{"compound": "LuCu2ScS4 (01-14)", "space_group": "P3m1", "method": "r2SCAN meta-GGA", "surface energy γ [J m-2]": 0.6}
{"compound": "SrCo2Al9", "space_group": "Cmc21", "system": "(010) surface, no spin", "method": "r2SCAN meta-GGA", "surface energy γ [J m-2]": 0.7}
{"compound": "TiNb2C3 (130)", "space_group": "Immm", "method": "r2SCAN meta-GGA", "surface energy γ [J m-2]": 1.7}
{"compound": "WReSi2", "space_group": "P-6m2", "system": "(11-22) surface", "method": "r2SCAN meta-GGA", "surface energy γ [J m-2]": 2.7}
{"compound": "ordered AgIn0.5Al0.5Te2 (110)", "space_group": "P222_1", "method": "r2SCAN meta-GGA", "surface energy γ [J m-2]": 0.3}
{"compound": "PmCu2BS4 (001)", "space_group": "I-42m", "method": "r2SCAN meta-GGA", "remark": "may be polar", "surface energy γ [J m-2]": 1.1}
{"compound": "BaPbLa2Ga2O8 (101)", "space_group": "P2_1", "method": "r2SCAN meta-GGA", "surface energy γ [J m-2]": 1.0}
{"compound": "CuSbTe2 (0001)", "space_group": "P3m1", "method": "r2SCAN meta-GGA", "surface energy γ [J m-2]": 0.2}